DFT results

crystal & symmetry & functional & remark & heat of formation [eV atom⁻¹] \\
\hline
tetragonal Pt$_{4}$TaZn$_{3}$ & P4/mmm & DFT (PBEsol) & - & -0.60 \\
monoclinic ordered LaAl$_{0.75}$Ga$_{0.25}$ & C2/m & DFT (PBEsol) & - & -0.45 \\
tetragonal Ca$_{4}$CsK$_{2}$RbSb$_{4}$ & I4mm & rSCAN & doubtful: it includes the strain energy of another functional's geometry & -0.97 \\
orthorhombic Ag$_{2}$GeSTe$_{2}$ & Cmc2$_{1}$ & DFT (PBEsol) & - & -0.06 \\
hexagonal CoIn$_{2}$Zr$_{6}$ & P$\bar{6}$2m & DFT (LDA) & doubtful: it includes the strain energy of another functional's geometry & -0.31 \\
orthorhombic GaTi$_{3}$Zn$_{2}$ & Cmmm & MACE-MPA-0 (machine-learned potential) & - & -0.31 \\
MgCu3Zn2 & P63/mmc & WC & doubtful: it includes the strain energy of another functional's geometry & -0.09 \\
monoclinic GaIn$_{3}$Mg$_{2}$O$_{12}$Zn$_{4}$ & Pm & DFT (LDA) & - & -2.07 \\
rhombohedral Nb$_{5}$Ta$_{2}$ & R$\bar{3}$m & MACE-MPA-0 (machine-learned potential) & - & 0.00 \\
monoclinic CuFe$_{2}$Ni$_{2}$Ru & C2 & DFT (PBEsol) & - & 0.09 \\
monoclinic NbNiO$_{4}$ & C2/m & r2SCAN+rVV10 & - & -2.08 \\
hexagonal CaIn$_{2}$LaPt$_{4}$ & P$\bar{6}$m2 & DFT (r2SCAN) & - & -0.92 \\
orthorhombic Mo$_{2}$NbW$_{3}$ & Imma & r2SCAN+SOC & doubtful: it includes the strain energy of another functional's geometry & -0.06 \\
monoclinic Al$_{8}$As$_{7}$B$_{2}$P$_{2}$Sb & Pm & DFT (PBEsol) & - & -0.19 \\
orthorhombic Al$_{3}$Ir & Pnma & DFT (PBEsol) & - & -0.65 \\
tetragonal MoSi$_{6}$TaW & I4mm & hybrid DFT (HSE06) & doubtful: it includes the strain energy of another functional's geometry & -0.45 \\
monoclinic AsIn$_{5}$NP$_{3}$ & Cm & MS1 & doubtful: it includes the strain energy of another functional's geometry & -0.10 \\
MgMnBi2S4Br2 & C2/m & PET-OMat-S (machine-learned potential) & not the ground state & -0.79 \\
tetragonal As$_{4}$CdGaInSi & I$\bar{4}$ & hybrid DFT (HSE06) & - & -0.31 \\
orthorhombic ordered Hg$_{0.5}$Zn$_{0.5}$Se & Pna2$_{1}$ & DFT (PBEsol) & - & -0.43 \\
hexagonal Al$_{5}$PdY$_{3}$ & P$\bar{6}$2m & MACE-MPA-0 (machine-learned potential) & - & -0.65 \\
tetragonal AgCu$_{2}$Hf$_{2}$Pd & I4/mmm & WC & - & -0.32 \\
tetragonal NiRhSi$_{2}$ & P4mm & hybrid DFT (HSE06) & - & -0.70 \\
CdSn5S6 & C2/m & WC & doubtful: it includes the strain energy of another functional's geometry & -0.52 \\